Computed values

r2SCAN on HSE06 geometries run on monoclinic hafnia [P21/c], Pb substitutional on Hf, charge +1, spin 1/2, about C1 symmetry, nucleus: O with 3 Hf at 2.05 to 2.13 Å, 2.66 Å from the atom with the most spin (remark: in a test radical the isotropic part was over 25% off the all-electron value) finished: Fermi contact hyperfine coupling a_iso of ¹⁷O = -7.71 MHz, anisotropic ¹⁷O hyperfine coupling constant b (A∥ = a + 2b) = -10.2 MHz
PBEsol on HSE06 geometries run on sapphire (aluminum oxide), pair made of a C substitutional on Al and a Zn substitutional on Al, charge +1, spin 1/2, about C1 symmetry, nucleus: O with 2 Al at 1.83 to 1.91 Å and 1 Zn at 1.94 Å, with the most spin finished: Fermi contact hyperfine coupling a_iso of ¹⁷O = -24.2 MHz, anisotropic ¹⁷O hyperfine coupling constant b (A∥ = a + 2b) = -84.2 MHz, ¹⁷O CQ = -8.54 MHz, local spin population from Voronoi analysis = 0.546 electrons